Computed values

Cu₃NbO₄(2 1 3) surface in #121; r2SCAN (remark: perhaps lowered by a distortion); surface formation energy 0.40 J/m2
Cd5(SH)2S3BrCl in Pmn21, (010) surface; r2SCAN+rVV10 (remark: edges about 2.0 eV higher on a face of like energy); semilocal IP 7.73 eV; E_vac − E_CBM (semilocal DFT) 6.09 eV
HfRe in Pm-3m; PBEsol; G 89 GPa; Young's modulus E 236 GPa
SrY₂Sc₂HfO₆(O₂)₃ in #8; r2SCAN; enthalpy of formation -3.05 eV atom⁻¹
Na₈Al₆Si₆O₂₅ in #195; r2SCAN; G 28 GPa; Young's modulus E 68 GPa
BaCu2SiTe2Se2 in P3121; r2SCAN+rVV10; density 5.49 g cm⁻³; cohesive energy 3.95 eV atom⁻¹
Ba₃MnO₄ in #114; r2SCAN+U; net spin moment 0.00 Bohr magnetons per atom
TaNb₄S₄(10-11) surface in #160; r2SCAN (remark: on the first side of (10−11), next to Nb); dissociation barrier of adsorbed H₂ (r2SCAN) 0.02 eV; r2SCAN transition-state energy for H₂ dissociation -0.45 eV
RbTlIn₂Te₄ in #124; r2SCAN+rVV10; bulk modulus K 24 GPa
Cr₂(TeO₃)₃ in #176; r2SCAN; average volume per atom 19.2 Å^3/atom
Li₁₁Hg₄Sn₄SbTe₂₀ in #82; HSE06; calculated band gap E_g 0.99 eV
LiMgAl3P4 in Pmn21; r2SCAN; bulk modulus K 74 GPa